With PBE+D3(BJ), we obtain for a neutral missing P atom (v_P) (3-fold site) in Au2P3 in C2/m (30-atom cell, Au-rich) (remark: doubtful: it includes the strain energy of another functional's geometry) a formation enthalpy of 1.83 eV. Calculations on MoZrHf6N4 in Imm2 with SevenNet-0 (machine-learned potential) yield a ΔHf of -1.14 eV per atom. Calculations on a Ni-on-Zn substitution (Ni_Zn) (site 1 of 2) in ordered Mg0.5Zn0.5O in R3m (1 in 8) with GGA-PBEsol yield a total magnetization of the cell of 2.029 μB and a maximum site-projected spin moment of 1.516 μB. With r²SCAN, we obtain for SnSi2O6 in C222 an average electron effective mass of 0.62 m0. Calculations on Ga2AsCl in Pmn21 with PBE+D4 (remark: doubtful: the cell's symmetry or starting geometry may have kept it from a lower structure) yield an atomic volume of 21.3 Å³ per atom. With PET-OMat-S (machine-learned potential), we obtain for Mg2Si2AsP3 in C2 an atomic volume of 21.9 Å³ per atom. With PBE0@PBE, we obtain for SnMgO2 in P21/m a calculated direct gap Eg,dir of 3.844 eV. With DFT-LDA, we obtain for TiTaN2 in P4/mmm an atomic volume of 9.7 Å³ per atom. With GGA-PBEsol, we obtain for the (010) surface of BaSb2 in C2/m (10.3 Å film) a near-Fermi-level density of states (DOS, window half-width ≈ 0.2 eV) of 0.585 states/eV per atom. With GGA-PBEsol, we obtain for the (100) surface of Re2SiGe in P21 (4.9 Å film) a near-Fermi-level density of states (DOS, window half-width ≈ 0.2 eV) of 0.749 states/eV per atom. Calculations on a sheet of VYS6 in Pm (1 layer) with rev-vdW-DF2 yield a ΔHf of -0.98 eV per atom. Calculations on a (110) film of Ni (about 7 Å thick, with Fe for the outermost Ni) with GGA-PBEsol yield a magnetic moment per atom of 1.43 Bohr magnetons per atom. Calculations on a Si-on-Sb substitution (Si_Sb) in ordered InSb0.25P0.75 in P-43m (1 in 4) with r²SCAN (remark: doubtful) yield an energy of substitution of 1.19 eV. Calculations on Sn substituting for Sb in a sheet of GeBiSbSe4 (1 in 4) with GGA-PBEsol (remark: doubtful: the moment doesn't fit the electron count, so bands are partly filled on this k-mesh) yield a total magnetization of the cell of 0.728 μB and a maximum site-projected spin moment of 0.048 μB. With PET-OMAD-S (machine-learned potential), we obtain for Si5C2Ge3 in I-4m2 (remark: without LO-TO splitting) a highest-frequency Γ mode without LO–TO splitting of 613 cm-1. As measured, bulk ZnCu (Pm-3m) has a band gap of 0 eV (metallic, no gap). With GGA-PBEsol, we obtain for the (11-20) facet of ZnCu in R-3m (3.9 Å film) a calculated energy band gap of 0.00 eV.